Computed values

| Compound | Space group | Case | Method | Remark | Result |
|---|---|---|---|---|---|
| NbWV2Se8 | Imm2, #44 | - | GGA-PBEsol | - | average volume per atom 20.9 Å^3/atom |
| Ag3Ni3Sn2 | P4mm, #99 | - | GGA-PBEsol | - | heat of formation -0.05 eV/atom |
| Zn6GaAl3O12 | Cm, #8 | uniaxial strain ∥ [001]: +2% | GGA-PBE | - | hole effective mass (harmonic mean over directions) 1.177 m₀; strain energy per atom 1.611 meV per atom; applied uniaxial stress (σ > 0 for tension) 2.363 GPa |
| Li5AsO | F-43m, #216 | - | MACE-MPA-0 (machine-learned potential) | without LO-TO splitting | ω_max(Γ) 812 cm⁻¹ |